compound & system & functional & remark & binding energy (positive if bound) relative to interstitial H 8.3 Å into the Si0.75Ge0.25 (Fermi level at the VBM of Si0.75Ge0.25) [eV] & binding energy (positive if bound) relative to interstitial H 8.3 Å into the Si0.75Ge0.25 (Fermi level at mid-gap of Si0.75Ge0.25) [eV] & binding energy (positive if bound) relative to interstitial H 8.3 Å into the Si0.75Ge0.25 (Fermi level at the CBM of Si0.75Ge0.25) [eV] \\
\hline
B on Si's site with added H near the interface of pseudomorphic Si0.75Ge0.25 on Si(001) & 7.6 angstroms inside the Si0.75Ge0.25 from interface 1 & HSE06 & one site in one model; not checked against measurements & 0.85 & 0.85 & -0.05 \\